Simulation summary

Compound	Symmetry	System	Method	Remark	Result
MoHfN2	P-6m2, hexagonal	-2.25% biaxial strain in the (10-10) plane	DFT-PBEsol	-	calculated energy band gap 0.00 eV
HfCrNi6	Pmm2	-	DFT-r2SCAN	-	cell volume per atom 11.9 Å^3/atom
Al3TaTi2	Cmmm, orthorhombic	-	DFT-PBEsol	-	density of electronic states g(E) within roughly 0.2 eV on either side of the Fermi level 0.669 states/eV per atom
GaCuBeS3	Cc, monoclinic	on the lattice of BeCuGaSe3	DFT-r2SCAN	doubtful	orientationally averaged effective hole mass (harmonic average) 0.878 m0
Sr4Sb2O	I4mm, tetragonal	-	DFT-r2SCAN	-	lattice parameter a 4.985 Å; c 17.37 Å; volumetric mass density 4.693 g/cm^3; average distance from each atom to its closest neighbor 2.868 Å
wurtzite-stannite Cu2MgSiSe4	-	+4.5% biaxial strain in the (010) plane	mBJ	-	calculated E_g (direct) 1.370 eV
beta1-Cu3Al	Fm-3m	+1.5% biaxial strain in the (110) plane	WC	-	density of electronic states g(E) within roughly 0.2 eV on either side of the Fermi level 0.270 states/eV per atom; avg. Fermi velocity v_F 11.66 10⁵ m/s; strain-induced change in total energy 6.176 meV atom⁻¹; mean biaxial stress (tension positive) 5.011 GPa
Pd8Mn	I4/mmm, tetragonal	spins alternating (001) planes	DFT-HSE06	-	cell volume per atom 15.0 Å^3/atom
Pd2AuMg	P42/mmc	+0.5% uniaxial strain along [110]	DFT-r2SCAN	-	density of electronic states g(E) within roughly 0.4 eV on either side of the Fermi level 0.275 states/eV per atom; strain-induced change in total energy 0.120 meV atom⁻¹; uniaxial stress σ (positive in tension) 0.644 GPa
YGe2TaO8	I-4m2, tetragonal	+3% uniaxial strain along [001]	DFT-PBEsol	-	calculated energy band gap 3.29 eV
Al5MoTi6	Cmmm, orthorhombic	-	DFT-HSE06	-	calculated energy band gap 0.00 eV
Sr3Sc2O7	I4/mmm	-0.75% biaxial strain in the (001) plane	MACE-MPA-0 (machine-learned potential)	-	strain-induced change in total energy 1.213 meV atom⁻¹; mean biaxial stress (tension positive) -1.767 GPa